Computed values

* LaSe(100) [Fm-3m] deposited on Mg<sub>2</sub>Sn(111) [Fm-3m]: r2SCAN+rVV10 with HSE06 band edges (remark: this method failed a lab check: a barrier's change between two metals on one substrate) n-type SBH -0.142 eV, p-type SBH 0.183 eV
* Mg/Cd<sub>2</sub>SeTe(001): DFT (r2SCAN) interfacial energy -0.811 J m⁻²
* Au(111)–fluorite-structured SrF<sub>2</sub>(111) interface: r2SCAN+rVV10 with HSE06 band edges n-type SBH 4.29 eV
* Fm-3m Pb(111) on R-3m Bi(0001): r2SCAN+rVV10 work of interfacial separation 0.581 J m⁻², minimum distance across the interface d<sub>min</sub> 3.26 Å, contact potential difference -0.218 eV